First-principles data

According to optB86b-vdW, a bilayer of GaSe-type GaInSe2 (Se-Ga-In-Se from the bottom) in AbbA CbbC stacking (sites lettered from the bottom, anions in capitals) (remark: not checked against measurements; sensitive to the choice of valence shells) has a relative energy with respect to AbbA BaaB stacking of -4.49 meV per unit cell and a perpendicular distance between facing atomic planes of neighbouring layers of 3.075 Å.
According to rev-vdW-DF2, an antiparallel bilayer of GaSe-type GaTe midway between AbbA BaaB and AbbA CbbC stacking (sites lettered from the bottom, anions in capitals) (remark: not checked against measurements; sensitive to the choice of valence shells) has a relative energy with respect to AbbA BaaB stacking of 17.25 meV per unit cell and a perpendicular distance between facing atomic planes of neighbouring layers of 3.555 Å.